Na3Cl2Br (space group I4/mmm), (110) biaxial strain, ε = +2% / SevenNet-0 (machine-learned potential) / energy relative to the unstrained cell 2.692 meV/atom / mean in-plane stress, positive in tension 0.835 GPa
Li8GeO6 (space group P6_3cm), -0.5% uniaxial deformation along [1-100] / rigid-ion Morse (force field) / energy relative to the unstrained cell 0.073 meV/atom / uniaxial stress, positive in tension -0.500 GPa
Ti3HfO8 (space group Immm), +1% uniaxial deformation along [010] / GFN1-xTB (tight binding) / energy relative to the unstrained cell 0.714 meV/atom / uniaxial stress, positive in tension 2.353 GPa
SnSi7 (space group Pm), (100) biaxial strain, ε = +1.5% / DFT-LDA / energy relative to the unstrained cell 6.137 meV/atom / mean in-plane stress, positive in tension 3.039 GPa
GaAlAsSb (space group P3m1), +1.6% biaxial strain in the (0001) plane / PET-OMat-S (machine-learned potential) / energy relative to the unstrained cell 5.132 meV/atom / mean in-plane stress, positive in tension 1.873 GPa
Sn4PbTe5 (space group I4/mmm), (100) biaxial strain, ε = +1% / rSCAN / energy relative to the unstrained cell 1.757 meV/atom / mean in-plane stress, positive in tension 0.853 GPa
Mo4S6TeSe, 2D sheet, isotropic in-plane strain of -1.5% / GFN1-xTB (tight binding) / energy relative to the unstrained cell 4.325 meV/atom / mean in-plane stress, positive in tension -1.515 N/m
Ir3Ge7 (space group Im-3m), +1% uniaxial deformation along [001] / PET-MAD-S 1.6 (machine-learned potential) / energy relative to the unstrained cell 0.991 meV/atom / uniaxial stress, positive in tension 1.816 GPa